Computed values

Q: What does transition-state theory on optB88-vdW//r2SCAN+rVV10 (no better than guessing on published processes) give for the initial uptake of MoCl5 after the inhibitor pyridine (100 Pa; a full layer wherever it stays) on clean (110) surface of molybdenum in comparison with amorphous SiO₂ bearing 4.1 OH per square nanometer (precursor at 10 Pa) (remark: r2SCAN+rVV10 missed its lab check on sticking probabilities; first steps on ideal surfaces, not a film's selectivity; one patch of a glass that a learned potential made; the limits are for a further step that takes 1 s or no time; the slab has a lower form; this approach missed its lab check on selectivity; uptake on Mo(110) may be too high; uptake on SiO2 may be too low)?
A: The lower limit of log10 of the uptake rate on Mo(110) over that on SiO2 (400 °C) is -6.3, the lower limit of log10 of the uptake rate on Mo(110) over that on SiO2 (550 °C) is -7.8, the upper limit of log10 of the uptake rate on Mo(110) over that on SiO2 (400 °C) is 0.4 and the upper limit of log10 of the uptake rate on Mo(110) over that on SiO2 (550 °C) is 1.0.